AgAsS2 in R-3 / DFT (r2SCAN) / conduction-band density of states effective mass 5.93 m_e / DOS effective mass m$_d$* for holes 7.73 m_e / minimum CB to CB+1 separation ΔE$_{min}$ around the CBM 0.29 eV / m*$_e$ along the lightest axis 0.93 m_e / effective electron mass m$_n$* in the direction of largest mass 2.66 m_e / splitting between the spin-up and spin-down conduction band minima 0.00 eV
Dy$_2$TeS$_2$ in Immm / r2SCAN, without spin-orbit coupling, at 300 K / conduction-band density of states effective mass 0.59 m_e / DOS effective mass m$_d$* for holes 0.80 m_e
MgZn2S3 in Cmc21 / a calculation of effective masses (r2SCAN on HSE06's structure, without spin-orbit coupling) / conduction-band density of states effective mass 0.23 m_e / DOS effective mass m$_d$* for holes 2.35 m_e / mean hole effective mass m$_h$* 1.45 m_e / minimum CB to CB+1 separation ΔE$_{min}$ around the CBM 0.86 eV / m*$_e$ along the lightest axis 0.22 m_e / effective electron mass m$_n$* in the direction of largest mass 0.25 m_e
Sc$_4$O$_4$Se$_3$ in Amm2 / r2SCAN+rVV10 / conduction-band density of states effective mass 1.24 m_e / DOS effective mass m$_d$* for holes 0.66 m_e / minimum CB to CB+1 separation ΔE$_{min}$ around the CBM 0.87 eV / m*$_e$ along the lightest axis 0.07 m_e / effective electron mass m$_n$* in the direction of largest mass 11.78 m_e / splitting between the spin-up and spin-down conduction band minima 0.00 eV